Simulation summary

Within r²SCAN on HSE06 geometries, a zirconium–tungsten defect pair (ZrHf–WHf) in m-HfO2 (charge +1, spin 1/2, about C1 symmetry, nucleus: O with 1 W at 1.91 Å and 2 Hf at 2.15 to 2.19 Å, 1.91 Å from the atom with the most spin) (remark: in a test radical the isotropic part was over 25% off the all-electron value) is found to have an a_iso(¹⁷O) of -0.09 MHz and an anisotropic part b of the ¹⁷O hyperfine interaction (A∥ = a_iso + 2b) of -5.77 MHz.
Ca on Al's site next to Hf on Al's site in alpha-Al2O3 (space group R-3c) (charge +1, spin 1/2, about C1 symmetry, nucleus: O with 4 Al at 1.87 to 2.18 Å and 1 O at 2.12 Å, with the most spin) was studied in DD-PBE0 on HSE06 geometries, where its a_iso(¹⁷O) equals -66.8 MHz, its anisotropic part b of the ¹⁷O hyperfine interaction (A∥ = a_iso + 2b) equals -82.6 MHz, its ¹⁷O CQ equals -8.55 MHz and its net unpaired spin inside the atomic Voronoi polyhedron equals 0.499 electrons.